Crystal; System; Method; Remark; log10 of the equilibrium fractional coverage by the intact molecule at 250 °C, ignoring reactions
methyl-functionalized amorphous SiO2 (model of SiOCH) with 2.8 Si-CH3/nm² and 1.4 OH/nm²; "NH3 adsorbed on a full inhibitor layer of bis(dimethylamino)dimethylsilane (bound by SiMe2(NMe2)2 + H* → SiC4H12N* + C2H7N; 0.7 per nm²), lateral cell area 1.45 nm², under 10 Pa of gas"; transition-state theory on rev-vdW-DF2//r²SCAN+rVV10; "r2SCAN+rVV10 missed its lab check on layers' densities and losses; one patch of a glass that a learned potential made; the slab may have a lower form"; -7.2
bare Ru(0001); "methoxo(methyl)bis(methylcyclopentadienyl)hafnium adsorbed on a full inhibitor layer of trimethoxy(propyl)silane (bound by Si(nPr)(OMe)3 → SiC6H15O3* + ½ H2; 1.9 per nm²), 1.57 nm² cell, gas at 10 Pa"; transition-state theory on rev-vdW-DF2//r²SCAN+rVV10; "not checked against measurements; with estimated vibrations"; -9.3
bare W(110); "tetrakis(dimethylamido)hafnium adsorbed on a full inhibitor layer of 1,2,4-triazole (bound by triazole → C2H3N3*; 2.7 per nm²), less one molecule per cell,, 1.48 nm² cell, gas at 10 Pa"; transition-state theory on optB88-vdW//r²SCAN+rVV10; "not checked against measurements; with estimated vibrations"; -1.4
clean molybdenum (110) surface; trimethylindium adsorbed, lateral cell area 1.12 nm², under 10 Pa of gas; transition-state theory on rev-vdW-DF2//r²SCAN+rVV10; this method missed its lab check on desorption; -8.3